DFT-PBEsol gives monoclinic Ga₆As₂Sb₃P (Cm, No. 8) a calculated density of 5.339 g/cc, an avg. NN distance rNN of 2.469 Å, a cell parameter a of 21.42 Å, a unit cell dimension b of 4.129 Å, a unit cell dimension c of 6.784 Å and a cell angle beta (conventional cell) of 90.02 deg.
DFT (r2SCAN) gives monoclinic CaP₃ (C2/m, No. 12) a calculated density of 2.725 g/cc, an avg. NN distance rNN of 2.363 Å, a cell parameter a of 8.662 Å, a unit cell dimension b of 7.231 Å, a unit cell dimension c of 5.623 Å and a cell angle beta (conventional cell) of 113.0 deg.
DFT-PBEsol predicts that hexagonal Ta₂NbV₃N₆ (P6̄, No. 174) has a calculated density of 9.279 g/cc, an avg. NN distance rNN of 1.972 Å, a cell parameter a of 5.039 Å, a unit cell dimension c of 5.630 Å, an average bond length from Ta to its 6 closest atoms of 2.117 Å and an average bond length from Nb to its 6 closest atoms of 2.156 Å.
DFT-PBE gives tetragonal ordered Hf₀.₂₅Zr₀.₂₅Ti₀.₅O₂ (I4̄, No. 82) a calculated density of 6.258 g/cc, an avg. NN distance rNN of 1.908 Å, a cell parameter a of 4.987 Å, a unit cell dimension c of 10.53 Å and an average bond length from Ti to its 4 closest atoms of 1.859 Å.
DFT-PBE predicts that orthorhombic BaSrTiVO₆ (Pmmm, No. 47) has a calculated density of 5.659 g/cc, an avg. NN distance rNN of 2.125 Å, a cell parameter a of 3.936 Å, a unit cell dimension b of 5.594 Å, a unit cell dimension c of 5.594 Å and an average bond length from Sr to its 12 closest atoms of 2.779 Å.
DFT (r2SCAN) predicts that cubic KRb₂Bi (F4̄3m, No. 216) has a calculated density of 4.017 g/cc, an avg. NN distance rNN of 3.831 Å, a cell parameter a of 8.848 Å, an average bond length from Rb to its 8 closest atoms of 3.831 Å and an average bond length from K to its 8 closest atoms of 3.831 Å.
DFT-PBEsol predicts that CsKH2F4 (I422) has a calculated density of 3.230 g/cc, an avg. NN distance rNN of 1.596 Å, a cell parameter a of 5.925 Å, a unit cell dimension c of 7.322 Å, an average bond length from K to its 8 closest atoms of 2.939 Å and an average bond length from Cs to its 8 closest atoms of 2.939 Å.
DFT-PBE gives monoclinic ordered In₀.₅Ga₁.₅AlAsN₂ (Cm, No. 8) a calculated density of 5.277 g/cc, an avg. NN distance rNN of 2.052 Å, a cell parameter a of 18.36 Å, a unit cell dimension b of 3.421 Å, a unit cell dimension c of 5.858 Å and a cell angle beta (conventional cell) of 92.77 deg.
DFT (r2SCAN) gives monoclinic AlIn₃BP₅ (Cm, No. 8) a calculated density of 4.184 g/cc, an avg. NN distance rNN of 2.274 Å, a cell parameter a of 12.98 Å, a unit cell dimension b of 3.886 Å, a unit cell dimension c of 9.637 Å and a cell angle beta (conventional cell) of 118.8 deg.
DFT-PBEsol predicts that NaLi3H8N4 (C2) has a calculated density of 1.268 g/cc, an avg. NN distance rNN of 1.310 Å, a cell parameter a of 7.320 Å, a unit cell dimension b of 10.43 Å, a unit cell dimension c of 4.888 Å and a cell angle beta (conventional cell) of 130.8 deg.
DFT-PBE gives hexagonal ordered Sn₀.₅Si₀.₅ (P6₃mc, No. 186) a calculated density of 4.364 g/cc, an avg. NN distance rNN of 2.624 Å, a cell parameter a of 4.277 Å, a unit cell dimension c of 7.050 Å, an average bond length from Si to its 4 closest atoms of 2.627 Å and an average bond length from Sn to its 4 closest atoms of 2.627 Å.
DFT-PBE gives Ge5C3 (P-43m) a calculated density of 5.575 g/cc, an avg. NN distance rNN of 2.107 Å, a cell parameter a of 4.917 Å, an average bond length from C to its 4 closest atoms of 2.080 Å and an average bond length from Ge to its 4 closest atoms of 2.165 Å.